Calculated properties

## C14 SrMg2 (P6_3/mmc), DFT-r2SCAN optimised crystal structure
LAK results
product of bulk resistivity and electron mean free path for current along a, with constant mean free path: 20.0 ×10⁻¹⁶ Ω m²
resistivity–mean free path product for transport along c, constant-λ approximation: 22.4 ×10⁻¹⁶ Ω m²
ρ_0λ from the directionally averaged conductivity in the constant-mean-free-path approximation: 20.7 ×10⁻¹⁶ Ω m²

## CaCu5-type SrCu5 (P6/mmm), DFT-r2SCAN optimised crystal structure
LAK results
product of bulk resistivity and electron mean free path for current along a, with constant mean free path: 13.7 ×10⁻¹⁶ Ω m²
resistivity–mean free path product for transport along c, constant-λ approximation: 7.23 ×10⁻¹⁶ Ω m²
ρ_0λ from the directionally averaged conductivity in the constant-mean-free-path approximation: 10.6 ×10⁻¹⁶ Ω m²

## HfPdGa (P-62c), DFT-r2SCAN optimised crystal structure
LAK results
product of bulk resistivity and electron mean free path for current along a, with constant mean free path: 101 ×10⁻¹⁶ Ω m²
resistivity–mean free path product for transport along c, constant-λ approximation: 18.2 ×10⁻¹⁶ Ω m²
ρ_0λ from the directionally averaged conductivity in the constant-mean-free-path approximation: 40.2 ×10⁻¹⁶ Ω m²

## Zr3Al4C6 (R-3m), r2SCAN structure
r2SCAN results
product of bulk resistivity and electron mean free path for current along a, with constant mean free path: 26.5 ×10⁻¹⁶ Ω m²
resistivity–mean free path product for transport along c, constant-λ approximation: 238 ×10⁻¹⁶ Ω m²
ρ_0λ from the directionally averaged conductivity in the constant-mean-free-path approximation: 37.7 ×10⁻¹⁶ Ω m²